{"compound": "orthorhombic AgMgSc₃", "space_group": "Cmcm, No. 63", "method": "r2SCAN", "net spin moment [μ_B/atom]": 0.32}
{"compound": "tetragonal Ir₅ZrSc₄", "space_group": "P4/mmm, No. 123", "method": "r2SCAN", "average net Bader charge per Sc atom [e]": 1.63, "average net Bader charge per Zr atom [e]": 1.75, "average net Bader charge per Ir atom [e]": -1.66}
{"compound": "trigonal CsGaS₂O₈", "space_group": "P3̄, No. 147", "method": "r2SCAN", "electron DOS effective mass [mₑ]": 0.64, "effective conduction band density of states (300 K) [cm⁻³]": 1.3e+19, "E_CB2 − E_CB1 [eV]": 1.94, "hole eff. mass [mₑ]": 4.6, "mdh* [mₑ]": 6.9, "effective valence band density of states (300 K) [cm⁻³]": 4.6e+20}
{"compound": "C40H24N2Ni2O10", "space_group": "P-1", "method": "r2SCAN+rVV10", "11 component of the elastic stiffness tensor in Voigt notation [GPa]": 23.3, "12 component of the elastic stiffness tensor in Voigt notation [GPa]": 12.2, "13 component of the elastic stiffness tensor in Voigt notation [GPa]": 20.9, "22 component of the elastic stiffness tensor in Voigt notation [GPa]": 11.8, "23 component of the elastic stiffness tensor in Voigt notation [GPa]": 10.8, "33 component of the elastic stiffness tensor in Voigt notation [GPa]": 52.3}